First-principles data

DFT-PBEsol gives tetragonal W4Ag in I4/m a c44 of 117.7 GPa, an orientationally averaged unscreened plasma frequency of 4.703 eV, a bare in-plane plasma frequency ω_p,ab of 4.370 eV, a Drude plasma energy ħω_p along the c axis of 5.306 eV, a direction-averaged ρλ of 10.06 10⁻¹⁶ Ω m² and a resistivity–mean free path product in the basal plane of 11.70 10⁻¹⁶ Ω m².
vdW-DF3-opt1 predicts that BaSrCl4 in R-3m has a c44 of 17.79 GPa, an isotropic Poisson ratio (VRH) of 0.340, a polycrystalline P-wave velocity of 4.014 km s⁻¹, a speed of sound (shear waves, polycrystal) of 1.975 km s⁻¹ and a Debye characteristic temperature from elastic data of 213.5 K.
MACE-MPA-0 (machine-learned potential) predicts that rhombohedral ZnAl2TiO6 in R3 has a c44 of 71.32 GPa, a highest phonon frequency at q = 0 for the cell used in the calculation of 692.3 cm-1, an isotropic Poisson ratio (VRH) of 0.300, a polycrystalline P-wave velocity of 8.170 km s⁻¹, a speed of sound (shear waves, polycrystal) of 4.366 km s⁻¹ and a Debye characteristic temperature from elastic data of 682.9 K.
MACE-MPA-0 (machine-learned potential) predicts that rhombohedral Cs2MgC2O6 in R-3m has a c44 of 12.87 GPa, an isotropic Poisson ratio (VRH) of 0.227, a polycrystalline P-wave velocity of 3.317 km s⁻¹, a speed of sound (shear waves, polycrystal) of 1.972 km s⁻¹ and a Debye characteristic temperature from elastic data of 254.6 K.